Computed values

scission of surface-bound CH$_{2}$C into surface-bound CH$_{2}$ and a carbon adatom on Mo(321); harmonic transition-state theory on rev-vdW-DF2 (remark: this method missed its lab check on barriers); log10(k$_{1}$/s⁻¹), forward step, T = 200 °C: 2.0; log10(k$_{1}$/s⁻¹), forward step, T = 300 °C: 4.0; log10(k$_{1}$/s⁻¹), forward step, T = 400 °C: 5.5; lg(k$_{rev}$/s⁻¹) at 300 °C, site-normalised, unit coverages: 4.9
scission of surface-bound CH$_{2}$C(C)C into surface-bound CH$_{2}$CC and a carbon adatom on Ru(0001); harmonic transition-state theory on RPBE//rev-vdW-DF2; log10(k$_{1}$/s⁻¹), forward step, T = 200 °C: 10.6; log10(k$_{1}$/s⁻¹), forward step, T = 300 °C: 11.1; log10(k$_{1}$/s⁻¹), forward step, T = 400 °C: 11.5; lg(k$_{rev}$/s⁻¹) at 300 °C, site-normalised, unit coverages: 4.0